PBE gives neutral carbon in an interstitial position (C_i) in tetragonal WSi2 (cell size N_atoms = 27) a density of states N(E) averaged over approximately EF ± 0.4 eV of 0.160 states/eV per atom.